Simulation summary

ordered Hf1.5Zr0.5Al [P-3m1, trigonal], on the lattice of Hf3NbAl2
functional: SCAN
DOS within ~0.2 eV of E_F: 0.842 states/eV per atom

BaAgZn2Ga [Imm2], at 4 GPa
functional: AM05
DOS within ~0.2 eV of E_F: 0.484 states/eV per atom